{"formula": "w-aluminum nitride", "case": "pair made of Sc incorporated on the Al sublattice and a missing N atom, charge -2, spin 1/2, about C1 symmetry, nucleus: N with 4 Al at 1.86 to 1.97 Å, 3.53 Å from the atom with the most spin", "xc": "r2SCAN on HSE06 geometries", "remark": "the sign means little, as η is near 1", "quadrupole coupling eQVzz/h of ¹⁴N [MHz]": -0.23}